First-principles data

Q: What does SevenNet-l3i5 (machine-learned potential) give for orthorhombic NbZr₃HfN₅ (#44)?
A: The ΔE_f is -1.58 eV atom⁻¹.